Calculated properties

r2SCAN+rVV10 predicts that the reaction InCp → In* + C5H5* (InCp = (cyclopentadienyl)indium) at a full inhibitor layer of butanethiol (bound by BuSH → C4H9S* + ½ H2; 5.9 per nm²) on clean Mo(110) surface (1.54 nm² cell) (remark: not checked against measurements; a higher saddle may lie on the way; from a constrained structure, not a true saddle; other bonds change too; the inhibitors move aside, over an unknown barrier; the top may be a constrained point on the way into the layer) has an ETS relative to the separated reactants of 1.99 eV and an inhibitor-induced shift in transition-state energy (inhibited minus uninhibited surface, each at its best site) of 4.58 eV.
optB88-vdW//r2SCAN+rVV10 predicts that the reaction [C6H5O]* + MoCl5 → Cl* + [C6H5O]MoCl4* at a full inhibitor layer of phenol (bound by phenol → C6H5O* + ½ H2; 2.7 per nm²) on bare W(110) (1.48 nm² cell) (remark: not checked against measurements) has an ETS relative to the separated reactants of -1.97 eV and an energy change of reaction from isolated reactants to adsorbed products of -3.38 eV.
ωB97M-V//r2SCAN+rVV10 predicts that the reaction O-[C3H9Si]* + ZrCp(NMe2)3 → O-Zr(C5H5)(NMe2)2* + [C3H9Si]NMe2 (ZrCp(NMe2)3 = (cyclopentadienyl)tris(dimethylamido)zirconium) at a full inhibitor layer of (dimethylamino)trimethylsilane (bound by SiMe3(NMe2) + H* → SiC3H9* + C2H7N; 2.5 per nm²) on amorphous HfO2 with 6.7 OH per 100 Å² of surface (1.19 nm² cell) (remark: not checked against measurements; a higher saddle may lie on the way; from a constrained structure, not a true saddle; one patch of a glass that a learned potential made) has an ETS relative to the separated reactants of 1.77 eV and an activation energy from the adsorbed state of 2.69 eV.
r2SCAN+rVV10 gives the reaction O-H* + Mn(EtCp)2 → O-Mn(EtCp)* + EtCpH (Mn(EtCp)2 = bis(ethylcyclopentadienyl)manganese) on methylated a-SiO2 representing SiOCH, with surface densities of 2.8 nm⁻² for Si-CH3 and 1.4 nm⁻² for OH (1.45 nm² cell) (remark: this method missed its lab check on barriers; one patch of a glass that a learned potential made; the gas's spin state is unsure; the slab may have a lower form) an ETS relative to the separated reactants of -0.67 eV.
rev-vdW-DF2//r2SCAN+rVV10 predicts that the reaction Ru(acac)2(CO)2 → Ru(acac)(CO)2* + acac* (Ru(acac)2(CO)2 = bis(acetylacetonato)dicarbonylruthenium) at a full inhibitor layer of acetic acid (bound by AcOH → C2H3O2* + ½ H2; 7.6 per nm²) on bare Ru(0001) (1.57 nm² cell) (remark: not checked against measurements; a surface atom is drawn up, over an unknown barrier; from a constrained structure, not a true saddle) has an ETS relative to the separated reactants of 7.19 eV, an activation energy from the adsorbed state of 7.62 eV and an inhibitor-induced shift in transition-state energy (inhibited minus uninhibited surface, each at its best site) of 9.91 eV.
optB88-vdW//r2SCAN+rVV10 gives the reaction [C5H8N]* + Ru(tmm)(CO)3 → [C5H8N]Ru(tmm)(CO)2* + CO (Ru(tmm)(CO)3 = tricarbonyl(trimethylenemethane)ruthenium) at a full inhibitor layer of pentanenitrile (bound by BuCN → C5H8N* + ½ H2; 2.8 per nm²), less one molecule per cell, on clean TiN(100) surface (1.78 nm² cell) (remark: not checked against measurements; a higher saddle may lie on the way; an unconfirmed saddle) an ETS relative to the separated reactants of 0.80 eV and an activation energy from the adsorbed state of 2.06 eV.
optB88-vdW//r2SCAN+rVV10 gives the reaction Ru(dmpd)2 → Ru(dmpd)* + dmpd* (Ru(dmpd)2 = bis(2,4-dimethylpentadienyl)ruthenium) at a full inhibitor layer of butanethiol (bound by BuSH → C4H9S* + ½ H2; 6.1 per nm²), less one molecule per cell, on clean Cu(111) surface (1.48 nm² cell) (remark: not checked against measurements; a surface atom is drawn up, over an unknown barrier; from a constrained structure, not a true saddle; its electronic state is in doubt) an ETS relative to the separated reactants of 4.06 eV, an activation energy from the adsorbed state of 4.88 eV and an inhibitor-induced shift in transition-state energy (inhibited minus uninhibited surface, each at its best site) of 3.29 eV.
ωB97M-V//r2SCAN+rVV10 gives the reaction N-H* + HfCp(NMe2)3 → N-Hf(C5H5)(NMe2)2* + HNMe2 (HfCp(NMe2)3 = (cyclopentadienyl)tris(dimethylamido)hafnium) at a full inhibitor layer of octylphosphonic acid (bound by OctPO3H2 + NH2* → PC8H18O3* + NH3; 4.3 per nm²), less one molecule per cell, on amorphous Si3N4 with surface densities of 4.3 NH2 and 4.3 NH per nm² (1.16 nm² cell) (remark: not checked against measurements; from a constrained structure, not a true saddle; its edge-sharing tetrahedra may be unusually reactive; one patch of a glass that a learned potential made; the reference layer relaxed to a lower form; the slab has a lower form) an ETS relative to the separated reactants of 5.26 eV, an activation energy from the adsorbed state of 6.11 eV and an inhibitor-induced shift in transition-state energy (inhibited minus uninhibited surface, each at its best site) of 5.80 eV.
rev-vdW-DF2//r2SCAN+rVV10 gives the reaction O-[C3H9Si]* + HfCl4 → O-HfCl3* + [C3H9Si]Cl at a full inhibitor layer of (dimethylamino)trimethylsilane (bound by SiMe3(NMe2) + H* → SiC3H9* + C2H7N; 2.3 per nm²), less one molecule per cell, on rutile SnO2(110) bearing 4.7 on-top (terminal) OH and 4.7 bridging OH per square nanometre (1.29 nm² cell) (remark: not checked against measurements; from a constrained structure, not a true saddle; sensitive to the slab's thickness) an ETS relative to the separated reactants of 1.13 eV and an activation energy from the adsorbed state of 2.50 eV.
HSE06-D3(BJ)//r2SCAN+rVV10 predicts that the reaction O-H* + HfCl4 → O-HfCl3* + HCl at a full inhibitor layer of ethanol (bound by EtOH + OH* → C2H5O* + H2O; 3.4 per nm²) on native oxide of molybdenum, modeled as amorphous MoO3 with 4.1 OH per nm² (1.46 nm² cell) (remark: not checked against measurements; from a constrained structure, not a true saddle; one patch of a glass that a learned potential made) has an ETS relative to the separated reactants of -0.42 eV, an activation energy from the adsorbed state of 1.24 eV and an inhibitor-induced shift in transition-state energy (inhibited minus uninhibited surface, each at its best site) of 0.09 eV.
optB88-vdW//r2SCAN+rVV10 gives the reaction HfCl4 → HfCl3* + Cl* at a full inhibitor layer of aniline (bound by aniline → C6H6N* + ½ H2; 2.4 per nm²), less one molecule per cell, on clean Ta(110) surface (1.23 nm² cell) (remark: not checked against measurements) an ETS relative to the separated reactants of -2.48 eV, an activation energy from the adsorbed state of 0.55 eV, an inhibitor-induced shift in transition-state energy (inhibited minus uninhibited surface, each at its best site) of 0.28 eV and an energy change of reaction from isolated reactants to adsorbed products of -2.47 eV.
rev-vdW-DF2//r2SCAN+rVV10 gives the reaction Ru(tmm)(CO)3 → C7H5O3Ru* + H* (by C-H scission, and then H2O leaves to the gas; Ru(tmm)(CO)3 = tricarbonyl(trimethylenemethane)ruthenium) at a full inhibitor layer of aniline (bound by aniline + OH* → C6H6N* + H2O; 3.6 per nm²) on OH-covered wurtzite CoO(0001) (5.7 bridging OH/nm²) as a model for the native oxide on Co (1.40 nm² cell) (remark: not checked against measurements; from a constrained structure, not a true saddle; this method nearly closes the oxide's gap) an ETS relative to the separated reactants of 1.28 eV, an activation energy from the adsorbed state of 1.84 eV and an inhibitor-induced shift in transition-state energy (inhibited minus uninhibited surface, each at its best site) of 0.94 eV.